r2SCAN run on TbFe6Sn6 intermetallic (Cmcm) finished: ΔHf = -0.08 eV/atom
r2SCAN run on CaZr(AsO4)2 (C2/m) finished: n-type DOS effective mass = 1.2 m_0, 300 K effective density of conduction-band states NC = 3.2e+19 cm⁻³, energy offset of the second conduction band from the first = 1.00 eV, hole eff. mass = 3.6 m_0, density of states effective mass of holes = 5.7 m_0, effective density of states at the valence band edge at 300 K = 3.5e+20 cm⁻³
r2SCAN run on Sr2W2N5 (C2/m) finished: modulus of rigidity = 52.8 GPa, tensile modulus = 137 GPa, Poisson ratio = 0.30, ρ = 7.27 g cm⁻³, K = 102 GPa, universal anisotropy index (5G_V/GR + KV/KR − 6) = 1.5
r2SCAN shifted to the HSE06 gap run on Fr2RbF3 (Immm) finished: direct-transition absorption onset at α = 1 × 10⁴ cm⁻¹ = 6.90 eV, computed E_onset − Eg = 0.43 eV, direct-transition absorption onset at α = 10 × 10⁴ cm⁻¹ = 7.95 eV, direct contribution to the absorption coefficient at 589 nm = 0.00 per μm, ideal solar cell efficiency for a 0.5 μm thick absorber with direct absorption only = 0.0 %